DFT results

Within r2SCAN, Be3WN4 (Pmn21) (temperature: 300) is found to have a κL,c(300 K) from DFT (r2SCAN) + phonon BTE of 31.25 W m-1 K-1.